MACE-MPA-0 (machine-learned potential) predicts that Hf3TiPt6 in Amm2 has a frequency of the highest optical mode at Γ in the computed cell of 193.7 cm⁻¹ and a ΔE_mix vs. I4/mmm Hf₂Pt₃ and I4/mmm Ti₂Pt₃ of 4.708 meV atom⁻¹.